First-principles data

CsRb$_2$Ag$_3$As$_2$ [#166], -1.5% biaxial strain in the (0001) plane / LAK / calculated energy gap 1.68 eV
Ti$_2$Cu$_3$Ag$_3$ [#25], +1.2% biaxial strain in the (001) plane / r2SCAN / calculated energy gap 0.00 eV